Calculated properties

Calculations on monoclinic W3Se3S2Te (Cm) (shear strain of +6.75% between the [100] and [010] directions) with r²SCANh yield a computed smallest direct gap of 1.844 eV and a median optical transition energy of 4.964 eV.
With MACE-MPA-0 (machine-learned potential), we obtain for tetragonal NbCu (P4/mmm) a minimum optical phonon frequency ω_min at the Γ point (imaginary modes negative) of 148.4 cm-1.